{"formula": "trigonal NaSrVF6", "sg": "P312", "xc": "DFT-PBEsol", "largest single-site spin moment (m_max) [μ_B]": 1.609}
{"formula": "monoclinic BaV3O8", "sg": "P2_1/m", "case": "Cl_O defect (site 6 of 6), doped with 6.25% chlorine", "xc": "LDA+U", "net magnetic moment of the simulation cell (spin only) [μ_B]": 3, "largest single-site spin moment (m_max) [μ_B]": 1.003}
{"formula": "orthorhombic In2SeS", "sg": "Pmn2_1", "case": "atomically thin sheet, 3-layer-thick film", "xc": "HISS", "E_vac − E_CBM [eV]": 4.36}
{"formula": "orthorhombic Al4CO4", "sg": "Cmc2_1", "case": "H_O defect (site 2 of 3), 1-in-16 replacement", "xc": "DFT-r2SCAN", "lattice parameter a [angstrom]": 5.774, "cell parameter along the b axis [angstrom]": 8.507, "c-axis lattice parameter [angstrom]": 9.075, "doped-site bond distance d_avg, averaged over the 3 nearest neighbours [angstrom]": 1.761, "relative change in volume per atom [%]": 0.038}
{"formula": "orthorhombic BaCuGe3", "sg": "Fmm2", "xc": "DFT-r2SCAN", "lattice parameter a [angstrom]": 6.424, "cell parameter along the b axis [angstrom]": 6.464, "c-axis lattice parameter [angstrom]": 10.21, "density [g/cc]": 6.562, "mean nearest-neighbour (NN) spacing [angstrom]": 2.709, "average distance from Ba to its 18 nearest neighbors [angstrom]": 3.488}
{"formula": "orthorhombic Ta3Ir5", "sg": "Pbam", "xc": "BEEF-vdW", "density of states N(E) averaged over approximately EF ± 0.4 eV [states/eV per atom]": 0.682}
{"formula": "Al2InGaP3Sb", "sg": "Amm2", "xc": "DFT-HSE06", "calculated electronic band gap [eV]": 1.32}
{"formula": "FePtCu", "sg": "Imm2", "case": "neutral Fe-on-Cu antisite, 27-atom cell", "xc": "r2SCAN+rVV10", "density of states N(E) averaged over approximately EF ± 0.4 eV [states/eV per atom]": 0.533, "spin polarisation near the Fermi level [%]": -48.38, "net magnetic moment of the simulation cell (spin only) [μ_B]": 34.5, "largest single-site spin moment (m_max) [μ_B]": 3.288}
{"formula": "Ge9Si5", "sg": "Cm", "case": "Sn substituting for Si (site 2 of 5), 1 in 15", "xc": "r2SCAN+SOC", "remark": "doubtful: it includes the strain energy of another functional's geometry", "substitution energy E_sub [eV]": 0.31}
{"formula": "orthorhombic MgIrP", "sg": "Pnma", "xc": "DFT-PBEsol", "compression modulus [GPa]": 158}
{"formula": "(110)-oriented cubic ScCoPtGa surface", "sg": "F-43m", "case": "film thickness 6.5 Å", "xc": "DFT-r2SCAN", "density of states N(E) averaged over approximately EF ± 0.2 eV [states/eV per atom]": 0.504, "spin polarisation near the Fermi level [%]": -6.36, "largest single-site spin moment (m_max) [μ_B]": 1.535}
{"formula": "In3Al2AsSb4", "sg": "I-4m2", "xc": "DFT-PBEsol", "wavenumber of the lowest-lying optical phonon at the Brillouin zone centre (negative if imaginary) [cm⁻¹]": 32.22}
{"formula": "tetragonal Rb5NaO2Te", "sg": "P4/mmm", "case": "neutral V_Na defect, calculated in a cell of 36 atoms", "xc": "r2SCAN+D3(BJ)-ATM", "net magnetic moment of the simulation cell (spin only) [μ_B]": 1, "largest single-site spin moment (m_max) [μ_B]": 0.368}
{"formula": "Hf5ZrC3N3", "sg": "Amm2", "case": "neutral C-on-N antisite (next to 5 Hf and 1 Zr), 24-atom cell", "xc": "DFT-r2SCAN", "density of states N(E) averaged over approximately EF ± 0.4 eV [states/eV per atom]": 0.193}
{"formula": "hexagonal GeSi2C2Sn", "sg": "P6_3mc", "xc": "DFT-PBEsol", "density of states N(E) averaged over approximately EF ± 0.4 eV [states/eV per atom]": 0.163}
{"formula": "orthorhombic In2PAs", "sg": "Pca2_1", "xc": "DFT-r2SCAN", "calculated occupied-unoccupied gap [eV]": 0.054}
{"formula": "tetragonal V6MnCo", "sg": "P4/mmm", "case": "Ni_Co defect, 1-in-4 replacement", "xc": "DFT-HSE06", "substitution energy E_sub [eV]": -0.14}
{"formula": "Ti5AlSn2", "sg": "I4/mcm", "case": "(101) surface, 11.5 Å film", "xc": "DFT-PBEsol", "specific surface energy [J m-2]": 1.85}
{"formula": "alpha-Ta2C", "sg": "P-3m1", "case": "Zn substituting for Ta, 1 in 18", "xc": "DFT-r2SCAN", "lattice parameter a [angstrom]": 3.107, "c-axis lattice parameter [angstrom]": 4.938, "doped-site bond distance d_avg, averaged over the 3 nearest neighbours [angstrom]": 2.401, "relative change in volume per atom [%]": -0.292}
{"formula": "GaAl2N2P", "sg": "P3m1", "xc": "PET-OMAD-S (machine-learned potential)", "compression modulus [GPa]": 132}
{"formula": "orthorhombic Cs2GeAs2", "sg": "Ibam", "case": "Ba_Cs defect, doped with 25% barium", "xc": "DFT-r2SCAN", "lattice parameter a [angstrom]": 7.597, "cell parameter along the b axis [angstrom]": 14.29, "c-axis lattice parameter [angstrom]": 6.635, "doped-site bond distance d_avg, averaged over the 10 nearest neighbours [angstrom]": 3.732, "relative change in volume per atom [%]": -3.952}
{"formula": "YNbN2O", "sg": "Ima2", "xc": "MACE-MPA-0+D3(BJ) (machine-learned potential)", "compression modulus [GPa]": 180}
{"formula": "orthorhombic Hf4TiC2N3", "sg": "Immm", "case": "Cl_C defect, 1-in-6 replacement", "xc": "MACE-MPA-0 (machine-learned potential)", "substitution energy E_sub [eV]": 2.25}
{"formula": "(110)-oriented tetragonal Ni4ZnAl3 surface", "sg": "P4/mmm", "case": "film thickness 10.1 Å", "xc": "DFT-PBEsol", "vacuum work function [eV]": 4.84}
{"formula": "monoclinic La8RuIrPt2", "sg": "P2/m", "case": "neutral V_La defect (next to 1 Ir and 2 Pt), 24-atom supercell, referenced to the pure elements", "xc": "DFT-PBEsol", "energy of formation [eV]": 2.38}
{"formula": "tetragonal Rh2PtNi", "sg": "P4/mmm", "case": "Cu_Ni defect, 1-in-8 replacement", "xc": "BEEF-vdW", "density of states N(E) averaged over approximately EF ± 0.4 eV [states/eV per atom]": 1.417, "spin polarisation near the Fermi level [%]": -23.59, "net magnetic moment of the simulation cell (spin only) [μ_B]": 13.41, "largest single-site spin moment (m_max) [μ_B]": 0.831}
{"formula": "trigonal Mg2ZnAs2", "sg": "P3m1", "xc": "DD-RSH-CAM", "calculated maximum gap around the Fermi energy [eV]": 1.057, "calculated occupied-unoccupied gap [eV]": 1.057}
{"formula": "Sc2InS", "sg": "R3m", "case": "(11-20) surface, 5.3 Å film", "xc": "DFT-HSE06", "vacuum work function [eV]": 3.31}
{"formula": "B4AsP3", "sg": "P-43m", "xc": "RPA@r2SCAN", "enthalpy of formation [eV/atom]": -0.41}
{"formula": "monoclinic Mg4Y3Cu2", "sg": "C2/m", "xc": "DFT-r2SCAN", "minimum interatomic distance [angstrom]": 2.638}
{"formula": "(11-20)-oriented rhombohedral MgCd2Hg2Te5 surface", "sg": "R3m", "case": "film thickness 6.9 Å", "xc": "DFT (LDA)", "calculated electronic band gap [eV]": 1.42}
{"formula": "K2AsHF6", "sg": "P1", "case": "neutral F vacancy (site 2 of 6), 30-atom cell", "xc": "DFT-r2SCAN", "net magnetic moment of the simulation cell (spin only) [μ_B]": 1, "largest single-site spin moment (m_max) [μ_B]": 0.202}